| crystal | system | method | remark | result |
|---|---|---|---|---|
| NH2/NH-terminated amorphous Si3N4 (4.3 NH2/nm², 4.3 NH/nm²) | reaction N-H* + Ru(EtCp)2 → N-Ru(EtCp)* + EtCpH (Ru(EtCp)2 = bis(ethylcyclopentadienyl)ruthenium) at a full inhibitor layer of 1,2-ethanedithiol (bound by ethanedithiol + NH2* → C2H5S2* + NH3; 3.4 per nm²), A = 1.16 nm², P = 10 Pa | transition-state theory on r2SCAN+rVV10 | not checked against measurements; an unconfirmed saddle; crowded by its periodic images; its edge-sharing tetrahedra may be unusually reactive; one patch of a glass that a learned potential made; the reference layer relaxed to a lower form; the separated products may be too high; the slab has a lower form; with estimated vibrations | log10 of the net rate per site in s⁻¹, ignoring competing reactions (150 °C) -33.1; log10 of the net rate per site in s⁻¹, ignoring competing reactions (250 °C) -27.1; log10 of the net rate per site in s⁻¹, ignoring competing reactions (350 °C) -22.9 |
| clean molybdenum (110) surface | reaction C2F3O* + H2 → C2HF3O + H* at a full inhibitor layer of CF3COOH (bound by CF3COOH → C2OF3* + O* + ½ H2; 3.9 per nm²), A = 1.54 nm², P = 10 Pa | transition-state theory on r2SCAN+rVV10 | this method missed its lab check on layers' densities and losses; a lower path may exist | log10 of the reverse rate constant in s⁻¹ (250 °C) 6.5; log10 of the reaction probability per collision (250 °C) -10.9 |
| AlN(0001), with NH2 on three in four of the top Al atoms and NH3 on the rest, carrying the product of N-H* + Mo(NMe2)4 → N-Mo(NMe2)3* + HNMe2 | H2 adsorbed, supercell area of 1.00 nm² | transition-state theory on rev-vdW-DF2//r2SCAN+rVV10 | not checked against measurements; its electronic state is in doubt; the polar slab has an unscreened field; the precursor's own reaction is doubtful; the reference surface relaxed to a lower form | Arrhenius activation energy of molecular desorption (250 °C) 0.01 eV; log10 of the rate constant of molecular desorption in s⁻¹ (150 °C) 12.3; log10 of the rate constant of molecular desorption in s⁻¹ (250 °C) 12.4; log10 of the rate constant of molecular desorption in s⁻¹ (350 °C) 12.4; log10 of the rate constant of molecular desorption in s⁻¹ (450 °C) 12.3 |
| amorphous Al2O3 with 7.2 OH per nm² | reaction [C2H3O2]* + MoO2(acac)2 → acac* + [C2H3O2]MoO2(acac)* (MoO2(acac)2 = bis(acetylacetonato)dioxomolybdenum) at a full inhibitor layer of acetic acid (bound by AcOH + OH* → C2H3O2* + H2O; 5.4 per nm²), 1.11 nm² cell | rev-vdW-DF2//r2SCAN+rVV10 | not checked against measurements; a higher saddle may lie on the way; from a constrained structure, not a true saddle; one patch of a glass that a learned potential made; the reference layer relaxed to a lower form; the slab has a lower form | transition-state energy (relative to the separated reactants) 2.14 eV |
| amorphous WO3 with 4.1 OH per nm² (a model of tungsten's native oxide), carrying the product of O-H* + Ru(tmm)(CO)3 → O-Ru(CO)3(tmm·H)* | reaction Ru(CO)3(tmm·H)* + H2 → Ru(CO)2(tmm·H)(H2)* + CO, supercell area of 1.46 nm² | HSE06-D3(BJ)//r2SCAN+rVV10 | not checked against measurements; one patch of a glass that a learned potential made | reaction energy (from the separated reactants to the separated products) 1.49 eV |
| clean ruthenium (0001) surface | reaction MoO2Cl2 → MoO2Cl* + Cl* at a full inhibitor layer of butanal (bound by butanal → C4H7O* + ½ H2; 3.8 per nm²), supercell area of 1.57 nm² | rev-vdW-DF2//r2SCAN+rVV10 | not checked against measurements | reaction energy (from the separated reactants to the adsorbed products) -1.18 eV |
| pristine TiN(100) | reaction Ru(EtCp)2 → C14H17Ru* + H* (by C-H scission, on the surface's metal atoms; Ru(EtCp)2 = bis(ethylcyclopentadienyl)ruthenium) at a full inhibitor layer of 1-octanethiol (bound by OctSH → C8H17S* + ½ H2; 5.6 per nm²), supercell area of 1.78 nm² | optB88-vdW//r2SCAN+rVV10 | not checked against measurements; from a constrained structure, not a true saddle; its electronic state is in doubt | activation barrier (from the adsorbed state) 7.20 eV |
| GaN(0001) with 0.75 ML OH + 0.25 ML H2O on the surface Ga atoms | reaction Mo(CO)6 → Mo(CO)5* + CO, supercell area of 1.05 nm² | optB88-vdW//r2SCAN+rVV10 | not checked against measurements; the polar slab has an unscreened field; the slab has a lower form | reaction energy (from the separated reactants to the adsorbed products) 0.22 eV; reaction energy (from the separated reactants to the separated products) 0.46 eV; desorption energy of the gaseous product 0.24 eV |